First-principles data

reaction HSO$_2$(g) + e⁻ → S(O)H(g) + O⁻(g); B2GP-PLYP-D3(BJ)//ωB97X-D3(BJ) (remark: not checked against measurements); thermodynamic threshold (T = 0 K) 2.37 eV
the gas-phase dissociative ionization e⁻ + TaCl4(NH2) → TaCl4 + NH2⁺ + 2 e⁻; PBE0-D3(BJ)//ωB97X-D3(BJ) (remark: not checked against measurements); thermodynamic threshold (T = 0 K) 14.68 eV
dissociative electron attachment to gas-phase IrF$_3$(NH$_2$) yielding IrF$_2$(NH$_2$)⁻ + F; CCSD(T)//ωB97X-D3(BJ) (remark: not checked against measurements); thermodynamic threshold (T = 0 K) 1.44 eV
gas-phase ion-pair formation e⁻ + SiMe2Cl → SiMeCl⁺ + CH3⁻ + e⁻; ωB97M-V//ωB97X-D3(BJ) (remark: not checked against measurements); thermodynamic threshold (T = 0 K) 10.79 eV
the gas-phase dissociative electron attachment e⁻ + Sn(SMe)4 → Sn(SMe)3⁻ + SMe; B2GP-PLYP-D3(BJ)//ωB97X-D3(BJ) (remark: not checked against measurements); thermodynamic threshold (T = 0 K) -0.12 eV
gas-phase ion-pair formation e⁻ + SeMe(SMe) → SeMe⁺ + SMe⁻ + e⁻; r2SCAN-D4//ωB97X-D3(BJ) (remark: not checked against measurements); thermodynamic threshold (T = 0 K) 9.45 eV
the gas-phase dissociative ionization e⁻ + W(NH2) → W + NH2⁺ + 2 e⁻; r2SCAN-D4//ωB97X-D3(BJ) (remark: not checked against measurements; includes a large, rough spin-orbit shift; a ground state's spin is unsure); thermodynamic threshold (T = 0 K) 14.39 eV
electron-induced fragmentation of gas-phase SrI into I⁺, a neutral strontium atom and 2 outgoing electrons; r2SCAN-D4//ωB97X-D3(BJ) (remark: not checked against measurements; the neutral has a lower form); thermodynamic threshold (T = 0 K) 13.62 eV
H⁺ ejection from gaseous CF$_3$CH=CHF under electron impact (products: CF$_3$CCHF + H⁺ + 2 e⁻), parent molecule: (E)-1,3,3,3-tetrafluoropropene; CCSD(T)//ωB97X-D3(BJ); thermodynamic threshold (T = 0 K) 18.60 eV
reaction HfO$_2$(g) + e⁻ → HfO(g) + O⁻(g); B2GP-PLYP-D3(BJ)//ωB97X-D3(BJ) (remark: not checked against measurements); thermodynamic threshold (T = 0 K) 4.06 eV
reaction MoO$_2$Cl$_2$(AsH$_3$)(g) + e⁻ → MoO$_2$Cl(AsH$_3$)(g) + Cl⁻(g); B2GP-PLYP-D3(BJ)//ωB97X-D3(BJ) (remark: not checked against measurements); thermodynamic threshold (T = 0 K) 0.08 eV
gas-phase EI fragmentation SiH$_2$I + e⁻ → [SiH$_2$]⁺ + I + 2e⁻; ωB97M-V//ωB97X-D3(BJ) (remark: not checked against measurements); thermodynamic threshold (T = 0 K) 11.14 eV
the gas-phase dissociative electron attachment e⁻ + HfCl(OMe)3 → HfCl(OMe)2 + OCH3⁻; ωB97M-V//ωB97X-D3(BJ) (remark: not checked against measurements); thermodynamic threshold (T = 0 K) 3.68 eV
electron-impact ion-pair formation from gas-phase Si(NH$_2$) giving Si⁺ + NH$_2$⁻; ωB97M-V//ωB97X-D3(BJ) (remark: not checked against measurements); thermodynamic threshold (T = 0 K) 11.66 eV
gas-phase dissociative electron attachment e⁻ + Ga(C5Me5)Me2 → GaMe2⁻ + C5Me5; PBE0-D3(BJ)//ωB97X-D3(BJ) (remark: not checked against measurements); thermodynamic threshold (T = 0 K) 1.71 eV
gas-phase dissociative ionization e⁻ + SnMe(CF3) → Sn(CF3) + CH3⁺ + 2 e⁻; PBE0-D3(BJ)//ωB97X-D3(BJ) (remark: not checked against measurements); thermodynamic threshold (T = 0 K) 12.35 eV